First-principles data

MgLa2TiO6 [R-3, #148] by PBE => frequency of the lowest Γ-point optical mode (negative values denote imaginary frequencies) -39.93 cm-1, average electronic part of the relative permittivity 5.217, direction-averaged n(0) 2.284, birefringence n∥ − n⊥ relative to the optic axis -0.072
HfSiO4 [I41/amd], +3.6% uniaxial strain along [100], other dimensions held by PBEsol => reciprocal of the direction-averaged inverse hole effective mass 2.295 m0
InScN2 [P3m1, #156] by WC => calculated bandgap energy 1.4 eV
RuTiSn [P6_3mc, #186], cell parameters taken from CuTiSn by RPBE => DOS within ~0.2 eV of EF 0.833 states/eV per atom
rock salt LaTe by PBE => formation enthalpy -1.6 eV per atom; vs lab value: formation enthalpy -279.2 kJ/mol, or -1.447 eV/atom (298 K, Knudsen effusion mass spectrometry)
ZrSiC2 [P6_3mc, #186], -1.5% [0001] uniaxial strain by r2SCAN => average electron effective mass 0.52 m0
Mo2S2TeSe [P3m1, #156], -1% [11-20] uniaxial strain by rev-vdW-DF2 => a 3.288 Å, c-axis length 25.77 Å, ρ 6.409 g/cc, mean NN distance 2.487 Å, shortest Te–neighbor distance in the first coordination shell 2.712 Å, maximum first-shell bond length around tellurium 2.719 Å
Pb3ZrTi2O9 [Cmmm, #65] by PBEsol => average electron effective mass 0.68 m0
AlV3O6 [Pm, #6] by SevenNet-l3i5 (machine-learned potential) (remark: doubtful: it relaxed to a cell whose proportions differ from the given one's by over 8%) => V/N 11 A^3/atom
La3NdCr4O12 [Pm, #6] by PBE+U => V/N 12 A^3/atom
Cr2AuPb2 [I4_1/amd, #141] by PBE => magnetic moment per atom 0.0 Bohr magnetons per atom
Fe [Fm-3m, #225] by PBEsol => DOS within ~0.2 eV of EF 1.617 states/eV per atom, mean carrier speed at the Fermi energy 3.797 10⁵ m/s, spin polarisation in the vicinity of the Fermi level -7.41 %